First-principles data

When the product complex of the gas-phase ligand exchange IrF6 + In(CH3)3 → Ir(CH3)F5 + In(CH3)2F (quartet) is calculated with ωB97X-D3(BJ), the entropy change from the isolated reactants at 298 K and 1 bar is -115.2 J/(mol K), the F–In bond length for the shorter additional bond between the two reactants is 2.10 Å, the MBO(F–In) for the shorter additional inter-reactant bond is 0.42, the d(F–In) of the longer extra bond linking the two reactants is 2.27 Å, the Mayer BO (F-In, longer additional reactant–reactant bond) is 0.24 and the Hirshfeld partial charge summed over the first reactant's atoms is -0.73 e.
When RuOF4 adsorbed on Ru(0001) precovered with 15.7 Zn per nm² (1.02 nm² cell) is calculated with optB88-vdW//rev-vdW-DF2 (remark: the same calculation in rev-vdW-DF2 missed its lab check on clean surfaces; an adsorbed state may be short-lived), the adsorption energy E_ads (negative = bound) is -3.05 eV.
When the (0001) surface of GaN, three quarters of its topmost gallium atoms capped by OH and the remainder by H2O, following adsorption of 3.8 HF per square nanometer (1.05 nm² cell) is calculated with r²SCAN+rVV10 (remark: a rebuilt layer, which a real surface needn't reach; the polar slab has an unscreened field; the starting surface has a lower form), the mean net atomic charge (Bader) of added F with 1 Ga neighbours is -0.78 e and the mean length of the F-Ga bonds formed by added F with Ga coordination number 1 is 1.814 Å.
We ran rev-vdW-DF2 on the reaction Pt(CH3)2(CO)2(g) + 2 N2O(g) → Pt(s) + 4 CO(g) + 3 H2(g) + 2 N2(g) (remark: this method missed its lab check, putting depositions too far uphill) and found that its electronic energy change of the reaction, ΔE is -0.68 eV, its Gibbs free energy change at 200 °C for gaseous reactants and products each at 1 bar is -5.27 eV, its Gibbs free energy change at 300 °C for gaseous reactants and products each at 1 bar is -6.05 eV and its Gibbs free energy change at 400 °C for gaseous reactants and products each at 1 bar is -6.84 eV.